DFT results

PBEsol on r²SCAN+rVV10 geometries predicts that a free-standing (111) film of 8 cation layers cut from monoclinic (P21/c) ZrO2 (in-plane lattice relaxed, with areas as cut, bare) (remark: not checked against measurements) has a surface energy (mean of both faces) of 1.24 J/m2, an energy relative to the bulk monoclinic (P21/c) phase of 238.0 meV per cation and a magnitude of the difference between its faces' vacuum levels of 0.00 eV.
one-shot HSE06 on r²SCAN+rVV10 orbitals and geometries predicts that a freestanding (001)-oriented monoclinic HfO2 (P21/c) thin film with a thickness of 6 cation layers (with 1 × (2 N in place of 3 O) per side per cell, in-plane cell area 26 Å²) (remark: not checked against measurements) has a surface energy (mean of both faces, relative to the crystal and free NH3 and H2O at 0 K) of 4.65 J/m2, an energy relative to the bulk monoclinic (P21/c) phase and free NH3 and H2O at 0 K of 1276.0 meV per cation, an energy change from the bare film (per 3 O replaced by 2 N, taking up NH3 and giving off H2O, negative if favorable) of 4.996 eV and a change in ionisation energy from the bare film (from the bulk band edge, mean of both faces) of 0.31 eV.